the reaction CH3C(O)CHCCHC* → CH2C(O)CHCCHC* + H* on Ru(0001); RPBE//rev-vdW-DF2 (remark: not checked against measurements); reaction energy with each species adsorbed separately: -0.10 eV
Mo(110) (clean surface), reaction MoCl5 → MoCl4* + Cl* at a full inhibitor layer of pentanenitrile (bound by BuCN → C5H8N* + ½ H2; 2.6 per nm²), 1.54 nm² supercell; optB88-vdW//r²SCAN+rVV10 (remark: not checked against measurements; other bonds change too); reaction energy before product desorption, relative to the separated reactants: -2.01 eV
F loss from MoF5* to give MoF4* and F* on the Si-terminated (10-11) facet of hexagonal-phase MoSi2; optB88-vdW//rev-vdW-DF2 (remark: this method puts whole depositions too far uphill; the surface itself rearranges); reaction energy with each species adsorbed separately: -0.57 eV
the reaction SiH2F2* → SiH2F* + F* on W(110); r²SCAN+rVV10//rev-vdW-DF2 (remark: not checked against measurements); reaction energy with each species adsorbed separately: 0.12 eV
bare TiN(100) slab, reaction [C2H3O2]* + Ru(C6H6)(chd) → [C2H3O2]Ru(C6H6)* + chd (Ru(C6H6)(chd) = (benzene)(1,3-cyclohexadiene)ruthenium) at a full inhibitor layer of acetic acid (bound by AcOH → C2H3O2* + ½ H2; 5.6 per nm²), 1.78 nm² supercell; optB88-vdW//r²SCAN+rVV10 (remark: not checked against measurements; a spectator ligand has slipped on or left its metal); reaction energy before product desorption, relative to the separated reactants: 2.61 eV; reaction energy between isolated reactants and isolated products: 3.21 eV
IrHF5* + H* → IrF5* + H2* step on the (111) surface of Ir; RPBE//rev-vdW-DF2 (remark: this method puts whole depositions too far uphill); reaction energy with each species adsorbed separately: 0.49 eV
SiCl* → Cl* + Si* on Ni-terminated δ-Ni2Si(100) (b < a < c setting); RPBE//rev-vdW-DF2 (remark: not checked against measurements; the surface itself rearranges); reaction energy with each species adsorbed separately: 0.03 eV
amorphous SiO2 with 4.1 OH per 100 Å² of surface, reaction OH* + EtOH → OEt* + H2O (EtOH = ethanol), 1.45 nm² supercell; ωB97M-V//r²SCAN+rVV10 (remark: not checked against measurements; one patch of a glass that a learned potential made; the gaseous product is hardly bound there; the slab has a lower form); reaction energy before product desorption, relative to the separated reactants: -0.18 eV
bare TiSi2(001) in the C54 phase, reaction Ru(EtCp)(NC4H4) → Ru(EtCp)* + NC4H4* (Ru(EtCp)(NC4H4) = (ethylcyclopentadienyl)(pyrrolyl)ruthenium), 1.57 nm² supercell; r²SCAN+rVV10 (remark: not checked against measurements; the slab has a lower form); reaction energy before product desorption, relative to the separated reactants: -4.13 eV
buckled-dimer p(2×2) phase of the clean Si0.5Ge0.5 (100) face, reaction PH2(tBu) → PH2* + tBu* (PH2(tBu) = (tert-butyl)phosphine), 1.22 nm² supercell; optB88-vdW//r²SCAN+rVV10 (remark: not checked against measurements; one random arrangement of the alloy); reaction energy before product desorption, relative to the separated reactants: -1.61 eV
surface reaction CH4_ads → CH3_ads + H_ads on HfN(100), Hf/N termination; r²SCAN+rVV10//rev-vdW-DF2 (remark: not checked against measurements; the program warned about an electronic state); reaction energy with each species adsorbed separately: -0.50 eV
amorphous Al2O3 with 7.2 OH per 100 Å² of surface, reaction Ru(tmm)(CO)3 → Ru(tmm)(CO)2* + CO (Ru(tmm)(CO)3 = tricarbonyl(trimethylenemethane)ruthenium) at a full inhibitor layer of acetylacetone (enol) (bound by Hacac + OH* → C5H7O2* + H2O; 3.6 per nm²), 1.11 nm² supercell; r²SCAN+rVV10 (remark: not checked against measurements; a surface atom is drawn up, over an unknown barrier; one patch of a glass that a learned potential made; the slab has a lower form); reaction energy before product desorption, relative to the separated reactants: 1.70 eV; reaction energy between isolated reactants and isolated products: 1.71 eV
aminated monoclinic-phase HfO2(001) whose surface holds 3.8 bridging NH2 and 3.8 bridging OH per nm², etch step *Hf + *NH2 + HF(g) + HF(g) → *Hf-F + HF(g) + NH3(g) (HF turning NH2 into NH3, with a second HF as the proton's relay), 1.06 nm² surface cell; ωB97M-V//r²SCAN+rVV10 (remark: not checked against measurements; the surface is metastable, as it has a lower form); ΔE (separated reactants → separated products): -0.22 eV; lowest reaction energy found among the sites, separated reactants to separated products: -1.06 eV
AlN(0001), with NH2 on three in four of the top Al atoms and NH3 on the rest, carrying the product of Mo(CO)6 → Mo(CO)5* + CO, reaction Mo(CO)5* + H2 → Mo(CO)4(H2)* + CO, 1.00 nm² supercell; optB88-vdW//r²SCAN+rVV10 (remark: not checked against measurements; the polar slab has an unscreened field); reaction energy before product desorption, relative to the separated reactants: 0.95 eV; reaction energy between isolated reactants and isolated products: 1.19 eV; energy cost of desorbing the volatile by-product: 0.23 eV
surface reaction cyclo[CH(SiH3)CHCHCHCH](ads) → Cp(ads) + SiH3(ads) on Si-terminated PtSi(011) in the b < a < c setting; r²SCAN+rVV10//rev-vdW-DF2 (remark: not checked against measurements); reaction energy with each species adsorbed separately: -0.16 eV
surface reaction CH3N_ads → CH3_ads + N_ads on NiAl(110), Al/Ni termination; r²SCAN+rVV10//rev-vdW-DF2 (remark: not checked against measurements); reaction energy with each species adsorbed separately: 0.46 eV
hydroxylated monoclinic ZrO2(-111), with 4.5 bridging OH per nm², reaction O-H* + (O)2Zr(NMe2)2* → (O)3Zr(NMe2)* + HNMe2 (later ligand exchange; following O-H* + Zr(NMe2)4 → O-Zr(NMe2)3* + HNMe2 and then O-H* + O-Zr(NMe2)3* → (O)2Zr(NMe2)2* + HNMe2; the grafted Zr is bonded to four O of the surface), 1.33 nm² cell; rev-vdW-DF2//r²SCAN+rVV10 (remark: not checked against measurements; the initial surface has a lower form); reaction energy including product desorption, at the best site found: 0.56 eV
surface reaction N2O_ads → NO_ads + N_ads on single-crystal Co(0001); optB88-vdW//rev-vdW-DF2 (remark: not checked against measurements); reaction energy with each species adsorbed separately: -1.74 eV
reaction C2* → 2 C* on N-terminated ε-TaN(10-11); rev-vdW-DF2 (remark: not checked against measurements); reaction energy with each species adsorbed separately: 1.11 eV
reaction W((CH3)3CN)* → W* + (CH3)3CN* on Si-terminated tetragonal WSi2(112); optB88-vdW//rev-vdW-DF2 (remark: this method puts whole depositions too far uphill); reaction energy with each species adsorbed separately: 0.88 eV
N2H4* dissociation to NH2NH* + H* on CH2CHCH2/Rh(111) with 2.0 CH2CHCH2 species/nm², 1.01 nm² of surface per periodic cell; RPBE//rev-vdW-DF2 (remark: not checked against measurements); reaction energy with each species adsorbed separately: -0.14 eV
the reaction CH2CCHC* → CH2CCC* + H* on Sc/Si-terminated ScSi(010) (axes c < a < b); rev-vdW-DF2 (remark: not checked against measurements); reaction energy with each species adsorbed separately: 0.24 eV
Si(111) with one H on each top Si atom, etch step (*Si)2SiF2 + F2(g) → (*Si)SiF3 + *SiF (F2 breaking the Si-Si back bond; once the site has reacted with 1 HF), 1.15 nm² surface cell; ωB97M-V//r²SCAN+rVV10 (remark: not checked against measurements); reaction energy from the separated reactants to the product, at the best site found: -7.75 eV
Al2SiO5 glass, reaction Al-O + H2O → Al-OH + H-O of one molecule with one Al-O bond, one bond chosen as representative, 1.81 Å long, coordination 4 O at the attacked Al and 3 Al at the leaving O, angles to the bond at that O 110° and 115°; r²SCAN on r²SCAN+rVV10 geometries (remark: the same calculation in r2SCAN+rVV10 missed its lab check on reaction energies; a learned potential made the glass; other bonds change too; the search is unsure in glasses with a metal; the attacked bond doesn't fully break); ΔE_rxn (vs. free molecule + empty glass, negative = favourable): 0.22 eV